Simulation summary

## rhombohedral LaAlO3 [R-3c], Sr on La's site next to Sr on La's site, in its lowest form at each charge
HSE results
remark: rough, as the host's stress is far from linear; depends on the cell's size; not checked against measurements
lowest eigenvalue of the elastic dipole tensor in charge state 0 (positive for lattice expansion): -7.7 eV
intermediate eigenvalue of the elastic dipole tensor in charge state 0 (positive for lattice expansion): 9.8 eV
maximum eigenvalue of the elastic dipole tensor Pij for q = 0 (positive = expansive): 19.9 eV

## amorphous Ga-Zn oxide (Ga:Zn = 1:5), O atom (bonded to 4 Zn; 2.71 Å from the defect) at an O vacancy with one H 2.1 Å away (charge -1; as H on metal; the missing O was bonded to 1 Ga and 2 Zn; the metals nearest to the vacant site are Ga at 1.4 Å, Zn at 1.7 Å, Zn at 1.7 Å, Zn at 2.9 Å and Ga at 3.2 Å)
r²SCAN results
remark: such values missed their lab check; a learned potential made the glass; metals trap two of the electrons, and in HSE06 such forms are almost never as stable as charge +1
oxygen-17 quadrupolar coupling C_Q: 1.47 MHz
η (EFG): 0.62